First-principles data

1. monoclinic Lu2AlNbO7 (Cm, #8): MACE-MPA-0 (machine-learned potential) bulk modulus K 120 GPa